According to rev-vdW-DF2, Ba2BiTaO6 (No. 25) (on the lattice of Pb2BiTaO6) (remark: doubtful) has a m_h* (harmonic average over directions) of 1.157 m₀.

According to DFT (r2SCAN), CdZn2In2O6 (No. 160) has a m_h* (harmonic average over directions) of 0.803 m₀.

According to r2SCAN+D3(BJ), Hf3ZrS5Se3 (Cm) has a m_h* (harmonic average over directions) of 0.304 m₀.

According to PW91, Ge2SiN4 (No. 6) (remark: doubtful) has a m_h* (harmonic average over directions) of 1.440 m₀.

At the rSCAN level, Zr3Si5C8 (P-4) shows a m_h* (harmonic average over directions) of 0.815 m₀.

According to DFT (PBE), MgZnSiGeO6 (No. 146) (remark: doubtful) has a m_h* (harmonic average over directions) of 2.815 m₀.

At the GLLB-SC level, Ge2SSe (Pmn21) (-1.5% biaxial strain in the (010) plane, other dimensions held) shows a m_h* (harmonic average over directions) of 0.271 m₀.

At the PBEsol+U level, TaNbO5 (No. 10) shows a m_h* (harmonic average over directions) of 1.702 m₀.

At the DFT (PBE) level, Ga7AlP3As5 (No. 6) (+2% biaxial strain in the (001) plane) shows a m_h* (harmonic average over directions) of 0.135 m₀.

According to DFT-LDA, Mg2ZnO3 (P-3m1) (-0.8% uniaxial strain along [1-100]) (remark: doubtful) has a m_h* (harmonic average over directions) of 1.174 m₀.

At the revPBE level, ZrO2 (P42/nmc) (-2.4% biaxial strain in the (110) plane) (remark: doubtful) shows a m_h* (harmonic average over directions) of 1.436 m₀.

At the DFT (PBE) level, Na2CsS3 (No. 38) (remark: doubtful) shows a m_h* (harmonic average over directions) of 1.466 m₀.